{"compound": "B₂NAs", "space_group": "C2", "method": "r²SCAN+D3(BJ)", "cell volume per atom [Å3/atom]": 14.4}
{"compound": "Mg-Fe-Ga compound Mg₂FeGa₃", "space_group": "P6₃/mmc", "method": "DFT-PBEsol", "cell volume per atom [Å3/atom]": 15.8}
{"compound": "SnPt2STe3Se2", "space_group": "Cm", "method": "MS1", "remark": "doubtful: it includes the strain energy of another functional's geometry", "energy of mixing ΔE_mix (reference states: SnPt₂SSe₅ and SnPt₂STe₅, both in space group Cm) [meV atom⁻¹]": 33.26}
{"compound": "palladium mercury selenide (Pd₅HgSe)", "space_group": "P4/mmm", "system": "neutral mercury vacancy, 28-atom cell, chemical potentials of the pure elements", "method": "SevenNet-0 (machine-learned potential)", "E_form [eV]": 1.78}
{"compound": "Sr-Ag-Ga compound SrAg₃Ga₂", "space_group": "C2/m", "system": "(110) face, 12.4 Å slab", "method": "r²SCAN+D4", "remark": "doubtful: it includes the strain energy of another functional's geometry", "γ_surf [J/m²]": 1.03}
{"compound": "Ag₂SbF₈", "space_group": "C2/m", "method": "DFT-PBEsol", "cell volume per atom [Å3/atom]": 15.5}
{"compound": "barium gallium tin antimonide (BaGaSnSb₃)", "space_group": "P2₁/m", "system": "(010) face, 6.7 Å slab", "method": "DFT-r2SCAN", "DOS within ~0.2 eV of E_F [states/eV per atom]": 0.377}
{"compound": "ruthenium oxide (Ru₂O₅)", "space_group": "C2/c", "system": "oxygen-site chlorine (site 3 of 3), 1 out of 20", "method": "DFT (LDA)", "DOS within ~0.4 eV of E_F [states/eV per atom]": 0.649}
{"compound": "AlMgZnSbO₆", "space_group": "R3", "method": "DFT-PBEsol", "stiffness matrix element C33 [GPa]": 297.2, "stiffness matrix element C44 [GPa]": 89.54, "highest Gamma-point phonon wavenumber of the calculated cell [cm^-1]": 715.2, "energy of mixing ΔE_mix (reference states: AlZn₂SbO₆ and AlMg₂SbO₆, both in space group R3) [meV atom⁻¹]": 2.872, "VRH Poisson's ratio": 0.284, "speed of sound (longitudinal, polycrystalline) [km s⁻¹]": 7.681}
{"compound": "TaW₃S₅Se₃", "space_group": "P3m1", "system": "tungsten-site niobium (site 1 of 3), 1 out of 9", "method": "r²SCAN+D3(BJ)", "lattice parameter along the a axis [Å]": 3.271, "unit-cell parameter c [Å]": 25.04, "mean dopant–neighbour distance over the 6 closest atoms [Å]": 2.464, "relative change in volume per atom [%]": 0.396}
{"compound": "HfZrSe₃Te", "space_group": "C2/m", "method": "r²SCAN+D3(BJ)", "cell volume per atom [Å3/atom]": 27.2}
{"compound": "In₄GaB₃Sb₈", "space_group": "P3m1", "method": "DFT-r2SCAN", "cell volume per atom [Å3/atom]": 27.6}
{"compound": "manganese iron silicide (MnFeSi₂)", "space_group": "P4/mmm", "system": "neutral silicon on the iron site, 32-atom cell, chemical potentials of the pure elements", "method": "DFT-PBEsol", "E_form [eV]": 2.59}
{"compound": "Zr2Ta2WC5", "space_group": "Cm", "system": "neutral C vacancy (site 3 of 5), 30-atom cell", "method": "vdW-DF2", "DOS within ~0.4 eV of E_F [states/eV per atom]": 0.322}
{"compound": "hafnium zirconium carbide (HfZrC)", "space_group": "P3m1", "system": "(112̄0) face, 6.5 Å slab", "method": "DFT-r2SCAN", "DOS within ~0.2 eV of E_F [states/eV per atom]": 0.956}
{"compound": "Cd₃Al₂GaAs₃Se₃", "space_group": "Cm", "method": "OFR2", "electron band mass [m0]": 0.09}